Computed values

We ran HSE06-D3(BJ)//r2SCAN+rVV10 on the reaction Zr(acac)3* + F* → Zr vacancy + ZrF(acac)3(g) at a top Zr atom (originally bonded to 6 F) on amorphous ZrF$_{4}$ (1.39 nm² cell) (remark: not checked against measurements; a state may be metastable; crowded by its periodic images; one site of one small amorphous model) and found that its desorption energy of the volatile etch product is 3.05 eV.
We ran ωB97M-V/SMD//B3LYP-D4 on TS2 (In(OH)$_{2}$(H$_{2}$O)-OIn(OH)$_{2}$(H$_{2}$O) + HCl, In–O cleavage, In$_{2}$O$_{3}$ cluster model, aq.) (3 further explicit waters, etchant at 1 mol/L, its parts already together, a path on which the metal first binds the new group; at this point: In-O breaks) and found that its In–O(leaving group) Wiberg bond index is 0.07, its intrinsic atomic orbital (IAO) charge on the In center is 1.46 e and its IAO charge q(O) of the leaving atom is -0.91 e.
When an aluminum dopant on a gallium site neighboring a magnesium dopant on a gallium site in monoclinic Ga$_{2}$O$_{3}$ (charge +1, spin 1, on the Ga site with 6 O at a mean 2.00 Å and the Ga site with 6 O at a mean 2.00 Å, about C1 symmetry, nucleus: Ga with 6 O at 1.93 to 2.11 Å, 2.11 Å from the atom with the most spin) is calculated with PBEsol on HSE06 geometries, the ⁶⁹Ga quadrupole coupling constant is 14.6 MHz and the net spin within the atom's Voronoi cell is -0.005 electrons.
We ran rev-vdW-DF2 on PtF$_{2}$ on Pt(111) and found that its ΔZPE of adsorption is 0.02 eV, its Bader net charge Q$_{ads}$ is -0.52 e, its change in work function due to adsorption of one adsorbate per 1.29 nm² is 0.02 eV and its upper end of the adsorbate's harmonic vibrational spectrum is 493 1/cm.